DFT results

amorphous phase of InGaZnO4 (270 K/ps quench), Ga atom (bonded to 4 O; 3.72 Å from the defect) at an O vacancy holding two H (charge 0; as two H on metals; the missing O was bonded to 2 In, 1 Ga and 1 Zn; nearest metals Ga at 1.8 Å, In at 2.2 Å, In at 2.3 Å, Zn at 2.3 Å and In at 3.6 Å) by HSE06 on r2SCAN geometries (remark: such values missed their lab check; a learned potential made the glass) -> C_Q(⁷¹Ga) 12.2 MHz
amorphous multicomponent oxide with In, Ga and Zn cations in a mole ratio of 3:1:1, O atom (bonded to 3 In at 2.06 to 2.15 Å) (the higher in coupling of 2 such), defect-free, quenched sample 1 by LAK on r2SCAN geometries (remark: such values missed their lab check; a learned potential made the glass) -> ¹⁷O quadrupolar coupling constant C_Q 3.92 MHz
the gas-phase reaction Mn(MeCp)(CO)3 → Mn(MeCp)(CO)2 + CO by a collision-limit estimate on r2SCAN-D4//PBE0-D3(BJ) (remark: not checked against measurements; a ground state's spin is unsure) -> log10 of the upper limit to the high-pressure-limit rate constant (s⁻¹) at 200 °C -7.3, log10 of the upper limit to the high-pressure-limit rate constant (s⁻¹) at 300 °C -2.7, log10 of the upper limit to the high-pressure-limit rate constant (s⁻¹) at 400 °C 0.5
one CH4 molecule on free-standing monolayer h-BN with a ten-atom hole (two fused rings) whose 8 rim atoms each carry one H, the relaxed defect's two sides differ, and one is called the upper, in its physisorption well on the way out below by r2SCAN+rVV10 -> height of its centre of mass above the sheet's mid-plane -2.03 Å, lateral distance of the center of mass from the defect center 0.17 Å, Bader charge of the molecule 0.00 e, closest C(molecule)···H(sheet) contact 2.78 Å, shortest distance from the molecule's H to the sheet's H 2.40 Å, longest C-H bond length in the molecule 1.091 Å
rutile GeO2 (P42/mnm), N on O's site, charge -1, atom: O with 3 Ge at 1.85 to 1.91 Å, 2.5 Å from the defect by r2SCAN -> O Bader charge q (ground state) -1.30 e, Bader charge difference Δq of O (defective minus pristine crystal) -0.01 e
copper (111) surface with adsorbed CH3O, 0.9 nm² cell by r2SCAN+rVV10//rev-vdW-DF2 -> average formation energy per adsorbate at a coverage of 1.1 nm⁻², relative to gas-phase CH4, H2O and H2 0.75 eV, average formation energy per adsorbate at a coverage of 3.3 nm⁻², relative to gas-phase CH4, H2O and H2 0.81 eV, average formation energy per adsorbate at a coverage of 4.4 nm⁻², relative to gas-phase CH4, H2O and H2 0.83 eV, average formation energy per adsorbate at a coverage of 5.5 nm⁻², relative to gas-phase CH4, H2O and H2 0.87 eV, average formation energy per adsorbate at a coverage of 6.7 nm⁻², relative to gas-phase CH4, H2O and H2 0.90 eV, average formation energy per adsorbate at a coverage of 7.8 nm⁻², relative to gas-phase CH4, H2O and H2 0.94 eV
monoclinic HfO2, Ag at the Hf position, in its lowest form at each charge by DD-r2SCAN (remark: not checked against measurements) -> ΔV_rel (q = -2, EF = EV) 7.6 Å³, ΔV_rel (q = -2, EF = EC) 5.1 Å³
cubic Mo (Im-3m, No. 229), substitutional Rh on the Mo site at the 1/2⟨111⟩ edge dislocation, Burgers vector 1/2⟨111⟩, line along ⟨112⟩, glide plane (110), one defect per 7.7 Å of line by PBEsol -> bulk value of the shortest Rh bond length 2.75 Å, Löwdin atomic charge on Rh (bulk) 0.17 e
hydrolysis of the Si–N bond in the silicon nitride cluster model Si(OH)3-N(SiH3)2 by water in aqueous solution, 3 further explicit waters, in pure water, associative path by B3LYP-D4/C-PCM (remark: this method missed its lab check; ωB97M-V's Si-N barriers are far below those from measured etch rates) -> free-energy increase ΔG at 25 °C between the two states identified by ωB97M-V as setting the barrier 108.3 kJ mol⁻¹
(benzene)(1,3-cyclohexadiene)ruthenium adsorbed on amorphous Si2N2O with 1.7 NH2, 3.4 OH and 3.4 NH per nm², coverage 0.85 per nm², intact by ωB97M-V//r2SCAN+rVV10 (remark: not checked against measurements; one small patch, and a learned potential made the glass; the surface is metastable, as it has a lower form) -> binding energy to the surface (negative if bound) -1.00 eV
layered hexagonal phase of GaN with an yttrium cation fraction of 8.33%, constrained to stay flat, clamped to the wurtzite phase's (0001) plane at -2% biaxial strain, one quasi-random Ga44Y4N48 cell by r2SCAN+rVV10 -> volume/cation 24.28 Å³, c-to-a ratio 1.765, σin-plane, mean (+ tensile, − compressive) -17.9 GPa
gaseous ZrF4(NHMe2), name: (dimethylamine)tetrafluorozirconium by r2SCAN-D4//ωB97X-D3(BJ) (remark: not checked against measurements) -> vertical IE 10.65 eV, AIE (cation is a loosely bound fragment complex) 8.63 eV
two-atom system of uncharged Li and In in free space, lowest electronic state found, positive if the In end is positive by scalar-relativistic r2SCAN -> dipole moment at R = 0.35 Å -0.72 D, dipole moment at R = 0.4 Å -0.78 D, dipole moment at R = 0.45 Å -0.90 D, dipole moment at R = 0.5 Å -1.13 D, dipole moment at R = 0.6 Å -2.05 D, dipole moment at R = 0.7 Å -2.99 D
Si(nPr)Cl3 adsorbed on amorphous SiO2 with 4.1 Si-CH3 per nm², coverage 0.69 per nm², intact by ωB97M-V//r2SCAN+rVV10 (remark: not checked against measurements; one small patch, and a learned potential made the glass) -> binding energy to the surface (negative if bound) -0.67 eV
gaseous Zr(NMe2)3(OtBu) by PBE0-D3(BJ) -> Zr-N bond distance, center to ligand 2.046 Å, Zr-O bond distance, center to ligand 1.941 Å, intrinsic atomic orbital charge on the central Zr 1.43 e, net atomic charge of the central zirconium atom by Bader partitioning 2.45 e
O-deficient monoclinic Hf0.5Zr0.5O2 (P21/c) with 4.69% of O sites vacant and uncompensated, stress-free, one quasi-random Hf16Zr16O61 cell by HSE06 (remark: not checked against measurements) -> shortest pseudocubic lattice parameter 5.132 Å, intermediate pseudocubic lattice constant 5.188 Å, longest edge of the pseudocubic cell 5.288 Å